With MACE-MPA-0 (machine-learned potential), we obtain for cubic ZnTiPt₂ (Fm-3m, cubic) a mean atomic volume of 15.3 Å³ per atom.